DFT results

compound; symmetry; case; theory; remark; energy of formation [eV]
YTi2Pd9; P4/mmm; neutral Y-on-Pd antisite (site 3 of 4), 24-atom cell, from the pure elements; DFT (LDA); doubtful: it includes the strain energy of another functional's geometry; 1.30
FeAl; Imma; neutral Al vacancy, 36-atom cell, Fe-rich; SOGGA11; doubtful: it includes the strain energy of another functional's geometry; 1.11
tetragonal Al2 Fe1 Mn1; I4̄m2; neutral Fe-on-Mn antisite defect (Fe_Mn), 36-atom simulation cell, with respect to the elemental phases; PET-OMat-S (machine-learned potential); -; -0.02
PdCuAl2; P4/mmm; neutral Al vacancy, 32-atom cell, from the pure elements; hybrid DFT (HSE06); doubtful: it includes the strain energy of another functional's geometry; 1.35
triclinic Cu2 La2 P3; P1̄; neutral La-site vacancy (V_La) (10-fold site), 28-atom simulation cell, with respect to the elemental phases; hybrid DFT (HSE06); doubtful: it includes the strain energy of another functional's geometry; 6.07
orthorhombic Cl3 I1 Pd1 Rb2; Amm2; neutral Rb-site vacancy (V_Rb), 28-atom simulation cell, with respect to the elemental phases; hybrid DFT (HSE06); doubtful: it includes the strain energy of another functional's geometry; 4.45
orthorhombic In1 O4 V1; Pnc2; neutral vanadium-site vacancy (v_V), 24-atom simulation cell, with respect to the elemental phases; DFT (PBEsol); -; 15.48
tetragonal ordered AlP₀.₂₅As₀.₇₅; I4̄2m; neutral Al-on-As antisite defect (Al_As) (site 2 of 2), 64-atom simulation cell, with respect to the elemental phases; DFT (r2SCAN); -; 4.28
trigonal ordered HfSe₁.₇₅Te₀.₂₅; P3m1; neutral Se-site vacancy (V_Se) (site 7 of 7), 36-atom simulation cell, with respect to the elemental phases; HSE06+D3(BJ); doubtful: it includes the strain energy of another functional's geometry; 4.51
SrAuSi; P3m1; neutral Si vacancy, 54-atom cell, from the pure elements; vdW-DF3-opt1; doubtful: it includes the strain energy of another functional's geometry; 1.17
monoclinic Au5 Ba4 Ge3; Cm; neutral Au-site vacancy (V_Au) (next to 3 Ge), 36-atom simulation cell, with respect to the elemental phases; PET-OMat-S (machine-learned potential); -; 1.43
Hf3Se4Te2; C2/m; neutral Hf vacancy (next to 6 Se), 27-atom cell, from the pure elements; rVV10; -; 5.41
Y4ScP5; I4/m; neutral P vacancy (next to 2 Sc and 4 Y), 30-atom cell, from the pure elements; DFT (r2SCAN); -; 3.27
CdHg3ZnSe5; Imm2; neutral Zn-on-Hg antisite (site 1 of 3), 30-atom cell, from the pure elements; DFT (PBEsol); -; -0.86
SrNiSi2; R3m; neutral Si interstitial, 32-atom cell, from the pure elements; hybrid DFT (HSE06); doubtful: it includes the strain energy of another functional's geometry; 1.80
monoclinic ordered Hg₀.₂₅Zn₀.₇₅Te; Pm; neutral Te-site vacancy (V_Te) (site 4 of 4), 32-atom simulation cell, with respect to the elemental phases; DFT (r2SCAN); -; 1.63